Formula; Space group; System; Theory; Bulk modulus [GPa]; experimental value
mu-Ta7Fe6; -; -; DFT (r2SCAN); 202; -
Ba3Ti3O8; P-1; -; r2SCAN+U; 135; -
Ti15VO24; P1; -; DFT (r2SCAN); 230; -
Sr2MgH6; P-3m1; -; r2SCAN+rVV10; 48; -
Fe4Ni15Zn; P4/mmm; -; DFT (r2SCAN); 207; -
Th3Bi2N2; C2/m; -; DFT (r2SCAN); 84; -
Li3Sc5Se8; R-3m; -; r2SCAN+rVV10; 65; -
chromium gallium carbide MAX phase; -; -; DFT (PBEsol); 191; bulk modulus 188 GPa (MAX phase)
Hf3Ni4As4; Immm; -; DFT (r2SCAN); 164; -
ScV3O9; C2/c; -; r2SCAN+U; 34; -
TiAg3; P4/nmm; -; DFT (r2SCAN); 108; -
CaTiGeO5; C2/c; -; DFT (r2SCAN); 123; -
chalcopyrite copper aluminum telluride; -; -; r2SCAN+rVV10; 59; -
Fe3B4; Immm; -; DFT (r2SCAN); 265; -
Cu2Mg(PO4)2; P-1; -; r2SCAN+U; 113; -
Cr23C6-type Fe23B6; Fm-3m; -; DFT (r2SCAN); 190; -
LaCu3Ni4O12; Im-3; -; DFT (r2SCAN); 217; -
ZnBeTe2; I-42d; -; r2SCAN+rVV10; 56; -
Na3LaO3; P-31m; -; DFT (r2SCAN); 65; -
Zr4Cr4Si7; I4/mmm; no spin; DFT (r2SCAN); 179; -
Ga2VSe4; P-3m1; -; r2SCAN+rVV10; 38; -
Th3AsN3; R3m; -; DFT (r2SCAN); 130; -
HfIrZn; Cmcm; -; DFT (r2SCAN); 181; -
Fe2GaSi; P4/mmm; -; DFT (r2SCAN); 235; -
Ca5Rh19P12; P-62m; -; DFT (r2SCAN); 185; -
AgIn3As2S2; P-4m2; -; r2SCAN+rVV10; 61; -
YCoGa3Ge; I4mm; -; DFT (r2SCAN); 97; -
D022 TaPd3; -; -; DFT (r2SCAN); 231; -
Na3Sc(BO3)2; P21/c; -; DFT (r2SCAN); 81; -
Sn4Te3Se; P2/c; -; r2SCAN+rVV10; 41; -
sodium ditungstate; Cmc21; -; DFT (r2SCAN); 88; -
Ba2OTe; P4/nmm; -; r2SCAN+rVV10; 41; -